A Ga atom (bonded to 5 O; 2.54 Å from the defect) at interstitial H (charge -1; as a hydroxyl; nearest metals Ga at 2.5 Å, In at 2.6 Å, Zn at 2.8 Å, Zn at 2.9 Å and In at 3.1 Å) in InGaZnO4 in the amorphous phase was studied in HSE06 on r2SCAN geometries (remark: such values missed their lab check; a learned potential made the glass; it may ionize in a larger cell; metals trap two of the electrons, and in HSE06 such forms are almost never as stable as charge +1), where its C_Q(⁷¹Ga) equals -19.3 MHz.